Computed values

MnCoPdNi intermetallic (Pmm2, #25), biaxial ε<sub>∥</sub> = +4.5%, (001) plane by DFT-PBEsol → magnetic moment 1.6 μB/atom
SnGeO3 (C2/m), +0.75% biaxial strain in the (001) plane by PET-OMat-S+D3(BJ) (machine-learned potential) → energy relative to the unstrained cell 0.889 meV/atom, mean in-plane stress, positive in tension 1.396 GPa